Computed values

Al4N2PAs (R3m), +3.6% biaxial strain in the (11-20) plane by PBEsol => density of states within about 0.2 eV of the Fermi energy 0.158 states/eV per atom, strain energy Es 24.60 meV atom⁻¹, average in-plane stress (tensile positive) 6.690 GPa
ordered Hf1.5Zr0.5BiAs (No. 156) by r²SCAN => density of states within about 0.2 eV of the Fermi energy 0.252 states/eV per atom, VRH shear modulus G 59.06 GPa, VRH-averaged elastic modulus E 150.5 GPa, second-order elastic constant C11 160.0 GPa, second-order elastic constant C12 77.54 GPa, second-order elastic constant C13 87.65 GPa
ScMn2P2 (No. 139) by BLYP => density of states within about 0.2 eV of the Fermi energy 0.762 states/eV per atom, spin polarization near the Fermi level -34.28 %, maximum local spin moment 0.845 μB
Pb2Ge3C (No. 156), on the lattice of Sn2Ge3C by r2SCAN+SOC => density of states within about 0.2 eV of the Fermi energy 0.133 states/eV per atom
SnCdTeSe (P4/mmm), at 2 GPa by HSE06 => density of states within about 0.2 eV of the Fermi energy 0.130 states/eV per atom
Hf4C2AsS (No. 187) by revTPSS => density of states within about 0.2 eV of the Fermi energy 0.319 states/eV per atom
Sb2Al3PAs4 (No. 44) by r2SCAN+rVV10 => density of states within about 0.2 eV of the Fermi energy 0.344 states/eV per atom
Ti2V2Si2C (Cm), at 12 GPa by r²SCAN => density of states within about 0.2 eV of the Fermi energy 0.583 states/eV per atom
LaPtGeN (P4/nmm) by PBEsol => density of states within about 0.2 eV of the Fermi energy 0.350 states/eV per atom
PbFe2Cl6 (No. 162), on the lattice of PbMn2Cl6 by r²SCAN => density of states within about 0.2 eV of the Fermi energy 1.087 states/eV per atom, spin polarization near the Fermi level -100 %, maximum local spin moment 3.620 μB
PtCoSn (No. 12), on the lattice of PtCoGa by LDA => density of states within about 0.2 eV of the Fermi energy 0.814 states/eV per atom, spin polarization near the Fermi level -23.41 %, maximum local spin moment 0.319 μB
Pd5SnPb (No. 123), on the lattice of Pd5SnGe by r²SCAN => density of states within about 0.2 eV of the Fermi energy 0.184 states/eV per atom
CrCu3 (No. 221) by BLYP (remark: not the ground state) => density of states within about 0.2 eV of the Fermi energy 0.534 states/eV per atom, average Fermi velocity 4.546 10⁵ m/s, spin polarization near the Fermi level -6.34 %, maximum local spin moment 3.485 μB
PtRuF6 (No. 149) by optPBE-vdW => density of states within about 0.2 eV of the Fermi energy 0.547 states/eV per atom, maximum local spin moment 0.068 μB
TiZnAl (No. 194) by r2SCAN+D3(BJ)-ATM (remark: doubtful) => density of states within about 0.2 eV of the Fermi energy 0.473 states/eV per atom
Co5Cu (No. 10), +3% biaxial strain in the (010) plane by PBEsol => density of states within about 0.2 eV of the Fermi energy 1.073 states/eV per atom, spin polarization near the Fermi level -70.75 %, maximum local spin moment 1.655 μB, average in-plane stress (tensile positive) 11.24 GPa
Ti2ZnGa3 (No. 65), -1% uniaxial strain along [100] by HSE06 => density of states within about 0.2 eV of the Fermi energy 0.307 states/eV per atom
Mg2Ir4InGe3 (P-4m2) by r2SCAN+SOC (remark: doubtful) => density of states within about 0.2 eV of the Fermi energy 0.306 states/eV per atom
NiAu (Pm-3m) by PBEsol => density of states within about 0.2 eV of the Fermi energy 1.289 states/eV per atom, average Fermi velocity 2.458 10⁵ m/s
HfTiVSe6 (No. 8), -1.5% uniaxial strain along [010] by rev-vdW-DF2 => density of states within about 0.2 eV of the Fermi energy 0.531 states/eV per atom, spin polarization near the Fermi level 59.59 %, maximum local spin moment 1.029 μB, strain energy Es 1.548 meV atom⁻¹, tension-positive uniaxial stress -1.461 GPa
Nb6Sn2As (No. 189), on the lattice of Hf6Sn2As by PBEsol => density of states within about 0.2 eV of the Fermi energy 0.948 states/eV per atom
RhSn (No. 221) by HSEsol => density of states within about 0.2 eV of the Fermi energy 0.510 states/eV per atom, average Fermi velocity 6.981 10⁵ m/s
Mg3Cu3As4 (P-43m) by r2SCAN+D3(BJ) => density of states within about 0.2 eV of the Fermi energy 0.470 states/eV per atom
CeNi2P2 (I4/mmm) by PBEsol => density of states within about 0.2 eV of the Fermi energy 1.075 states/eV per atom